Computed values

rocksalt BaO, zinc interstitial defect; a hydrogen-like model (on r2SCAN's band mass) (remark: a hydrogen-like estimate); defect's donor level, below the conduction-band bottom: 0.00 eV; defect's deepest level, from the nearer band edge: 0.01 eV
Y5In2O2 in Imma; r2SCAN; density: 5.50 g/cm³; energy above competing phases: 81 meV/atom; cohesive energy: 5.14 eV/atom; states at Fermi level: 0.44 per eV per atom
(100)-oriented Ni4InSb surface in Cmcm, slab: large; RPBE; adsorption energy of COOH by RPBE: -1.10 eV; adsorption energy of HCOO by RPBE: -1.31 eV; adsorption energy of COOH less that of HCOO by RPBE: 0.21 eV
ordered BeSn0.5Ge0.5As2 in I-4, indium incorporated on the tin sublattice; a hydrogen-like model (on r2SCAN's band mass) (remark: a hydrogen-like estimate); defect's acceptor level, above the valence-band top: 0.03 eV; defect's deepest level, from the nearer band edge: 0.03 eV
Pd4Te in Fdd2; r2SCAN; bulk modulus: 136 GPa
ThRhSb in F-43m, (100) surface; r2SCAN; ionization potential: 3.54 eV
Tl2CdCl8 in C2/m, orbitals: Cd Cl Tl; r2SCAN+rVV10; exfoliation energy: 11.2 meV/Å²; share of Cd s at the top of a free layer's filled states: 0.00 %; share of Cd d at the top of a free layer's filled states: 3 %; share of Cl s at the top of a free layer's filled states: 0.00 %; share of Cl p at the top of a free layer's filled states: 97 %; share of Tl s at the top of a free layer's filled states: 0.00 %
BiCuTe2 in P3m1; HSE06; calculated least direct gap: 1.06 eV; calculated band gap with spin-orbit coupling: 0.00 eV
(100)-oriented TiNb5C4 surface in C2/m; r2SCAN; work function: 4.21 eV
AuGeTe in Pbcn; r2SCAN+D4; net magnetic moment: 0.00 μB per atom
Hf2Ge in I4/mcm; r2SCAN; adsorption energy of O by r2SCAN: -3.245 eV
ScV2O4 in I41/amd; r2SCAN; net magnetic moment: 0.00 μB per atom
Ge2As2O7 in C2/c; HSE06; net magnetic moment: 0.00 μB per atom
CuRu2O6 in P321, (10-11) surface; r2SCAN; surface energy: 1.27 J/m²
(001)-oriented TiNbAs surface in Pnma; r2SCAN; surface energy: 1.76 J/m²
Cu3SbTe4 in I-42m, interstitial C; r2SCAN+rVV10; binding energy of one added C atom: -3.74 eV; volume that one added C atom takes up: 4.8 Å³; change of the cell's net moment with one C atom added: 0.00 μB
FeCo4Ni4 in I4/mmm; r2SCAN; volume: 10.7 Å³ per atom
HgZn2Se3 in Cc; r2SCAN+rVV10; density: 6.44 g/cm³; energy above competing phases: 15 meV/atom; cohesive energy: 2.64 eV/atom
TlCu15Mo8O32 in C2; r2SCANh; net magnetic moment: 0.00 μB per atom
Ca2AgZn3 in Cm, neutral vacant zinc site, Zn-rich conditions; r2SCAN+rVV10; formation energy: 1.00 eV
(001)-oriented Tl2ZnF4 surface in I4/mmm; r2SCAN+rVV10; semilocal electron affinity: 2.31 eV; semilocal ionisation energy: 6.18 eV
C16 Zr2Fe; r2SCAN; shear modulus: 19 GPa; Young's modulus: 54 GPa
(31-1)-oriented Zr2Cu surface in C2/m; r2SCAN; surface energy: 1.68 J/m²
SrZrF6 in Cmme; r2SCAN; density: 4.42 g/cm³; energy above competing phases: -9 meV/atom; cohesive energy: 5.74 eV/atom
(121)-oriented Ni4Ir surface in I4/m; RPBE; adsorption energy of H by RPBE: -0.46 eV; adsorption energy of OH by RPBE: 0.14 eV; adsorption energy of H less that of OH by RPBE: -0.60 eV
(112)-oriented Fe5Ir3 surface in Cmmm; r2SCAN; surface energy: 2.62 J/m²
(001)-oriented Sr4Au3Zn surface in Pmm2; the study of adsorption in BEEF-vdW (on RPBE's structures); spread of the adsorption energy of COOH over BEEF-vdW's ensemble: 0.29 eV; spread of the adsorption energy of COOH less that of HCOO over BEEF-vdW's ensemble: 0.10 eV; spread of the adsorption energy of HCOO over BEEF-vdW's ensemble: 0.34 eV
Mg2CdO3 in Cmc21; HSE06 with spin-orbit coupling where it matters, over all directions; mean electron effective mass: 0.35 electron masses
NbGe in P213; r2SCAN; volume: 16.9 Å³ per atom
(110)-oriented ScZrN2 surface in P4/mmm; RPBE (remark: on (110), O next to Zr, H to N); energy of H2O's fragments side by side in RPBE: -0.56 eV
Tm2(SO4)3 in Pbcn; HSE06; formation energy: -2.29 eV per atom
Ca2Pt2Sn in C2/c; r2SCAN+rVV10; volume: 22.3 Å³ per atom